Calculated properties

## Ta_Mo in free-standing monolayer 2H-MoS2 under 2% biaxial tensile strain
rev-vdW-DF2 results
remark: such values missed their lab check
(0/+1) defect level above the top of the valence band: -0.27 eV
(0/+1) defect level below the bottom of the conduction band: 1.58 eV
vacuum-referenced (+1/0) charge transition level: -6.33 eV
(−1/0) defect level above the top of the valence band: 0.48 eV
(−1/0) defect level below the bottom of the conduction band: 0.83 eV
vacuum-referenced (0/-1) charge transition level: -5.58 eV